PET-OMAD-S (machine-learned potential) predicts that a (001) slab of TiZrN₂ (I4₁/amd, #141) (thickness t = 8.8 Å) has a surface energy of 1.37 J/m². MACE-MPA-0 (machine-learned potential) predicts that a (100) slab of NbZrNO₃ (P2₁, #4) (thickness t = 5.0 Å) has a surface energy of 1.11 J/m².